Compound & Space group & Case & experimental value & Functional & Remark & Result \\
\hline
tetragonal Sc3PdNi2 (110) surface & P4/mmm & thickness t = 8.9 Å & - & hybrid DFT (HSE06) & doubtful: it includes the strain energy of another functional's geometry & surface energy per unit area 1.28 J m⁻² \\
rhombohedral NaN3 (10-10) surface & R-3m & thickness t = 8.4 Å & - & rev-vdW-DF2 & - & E_vac − E_CBM 2.76 eV \\
tetragonal V6Ga2C & I4/mmm & Vac_Ga^0, supercell of 36 atoms & - & hybrid DFT (HSE06) & doubtful: the average over energy may be far from the value at the Fermi level itself, and can even change the other way & density of states N(E) averaged over approximately E_F ± 0.4 eV 0.485 states/eV per atom \\
rhombohedral CoPt2Ni (11-20) surface & R-3m & thickness t = 12.0 Å & - & r2SCAN+rVV10 & - & density of states N(E) averaged over approximately E_F ± 0.2 eV 0.855 states/eV per atom; electron spin polarization in an energy window around E_F -65.97 %; largest atomic spin magnetic moment 2.229 Bohr magnetons \\
monoclinic BaZrP2 & C2/m & - & - & TPSS & - & calculated band-gap energy 0.00 eV \\
tetragonal NbCoAl5 & P4/mmm & Ir_Co, substituted fraction x = 1/4 & - & MS-B86bl & - & density of states N(E) averaged over approximately E_F ± 0.4 eV 0.477 states/eV per atom \\
tetragonal AgGaS2 & - & Au_Ag, substituted fraction x = 1/8 & undoped AgGaS2 (I-42d): band gap 2.73 eV & hybrid DFT (HSE06) & - & calculated max. energy gap near E_F 2.059 eV; calculated highest occupied to lowest unoccupied eigenvalue gap 2.059 eV \\
trigonal CdI2 & P-3m1 & freestanding sheet, 3-layer slab & bulk CdI2 (phase not stated): band gap 3.5 eV & HSE03 & - & calculated band-gap energy 3.13 eV \\
orthorhombic Sc2Se3 & Fddd & - & band gap 2.13 eV & HSEsol & - & calculated band-gap energy 1.40 eV \\
cubic HfAu2Zn (110) surface & Fm-3m & thickness t = 9.2 Å & - & DFT-PBEsol & - & surface energy per unit area 1.48 J m⁻² \\
trigonal Bi2InSb3Te9 & P3m1 & Pb_Bi (site 1 of 2), substituted fraction x = 1/6 & - & r2SCAN+rVV10 & - & substitutional energy 0.05 eV \\
hexagonal Ti2TaCu6 & P6/mmm & - & - & hybrid DFT (HSE06) & - & density of states N(E) averaged over approximately E_F ± 0.2 eV 0.393 states/eV per atom \\
Mo2N3 & Cm & neutral N interstitial, 30-atom cell, N-rich & - & r2SCAN+D3(BJ)-ATM & doubtful: it includes the strain energy of another functional's geometry & energy of formation 3.59 eV \\
cubic TiAl7 & Fm-3m & V_Ti^0, 32-atom host supercell, Ti-rich regime & - & DFT (r2SCAN) & doubtful & energy of formation 1.37 eV \\
trigonal YF3 & P-3c1 & Ca_Y, substituted fraction x = 1/6 & - & DFT (r2SCAN) & - & cell spin magnetic moment 1 Bohr magnetons; largest atomic spin magnetic moment 0.101 Bohr magnetons \\
FeCo8Ni3 & P-31m & (10-10) surface, 7.4 Å film & - & DFT-PBEsol & - & surface energy per unit area 2.89 J m⁻² \\
Ta2WMn & P4/mmm & - & - & DFT-PBEsol & - & C13 171.3 GPa; C33 426.6 GPa; C44 83.40 GPa; Poisson's ratio ν_H in the Hill approximation 0.334; longitudinal wave speed c_L in a polycrystal 4.874 km s⁻¹; v_t (polycrystal) 2.431 km s⁻¹ \\
orthorhombic Co2Pt2Cu (110) surface & Imm2 & thickness t = 4.3 Å & - & hybrid DFT (HSE06) & - & calculated band-gap energy 0.00 eV \\
monoclinic YSc2Al2N5 & C2/m & - & - & DFT (r2SCAN) & - & volumetric mass density 4.610 g/cm³; mean NN distance 2.135 Å; cell length a 5.422 Å; lattice parameter b 15.74 Å; c 5.415 Å; lattice parameter β (conventional cell) 109.2 degrees \\
B2 MnPd & Pm-3m & - & MnPd (CuAuI type, P4/mmm): ordered moment 4.4 μB (for Mn, 298 K, neutron diffraction) & DFT-PBEsol & - & density of states N(E) averaged over approximately E_F ± 0.4 eV 0.646 states/eV per atom; largest atomic spin magnetic moment 3.846 Bohr magnetons \\
orthorhombic YCoGe2 & Cmcm & - & - & PET-OMat-S (machine-learned potential) & - & mean atomic volume 17.9 Å^3/atom \\
tetragonal FrK2NbO4 & I-42m & - & - & DFT-PBEsol & - & θ_D^el 184.5 K \\
monoclinic TaCl3Br & C2/m & - & - & rev-vdW-DF2 & - & mean atomic volume 25.5 Å^3/atom \\
rhombohedral Mg5ZnS5Se & R3 & - & - & hybrid DFT (HSE06) & - & calculated band-gap energy 4.04 eV \\